DFT results

compound	method	remark	nearest-neighbor distance from adsorbate W to surface W [Å]	d(Cl_ads–W_surf), shortest [Å]	tungsten–carbon bond length in the adsorbate [Å]	C–C bond length in the adsorbate [Å]	max. W-Cl bond length (adsorbate) [Å]
W(110) with adsorbed W(C$_2$H$_5$)Cl$_4$	rev-vdW-DF2	some starts fell apart, so it may be short-lived	2.62	2.46	2.23	1.53	2.66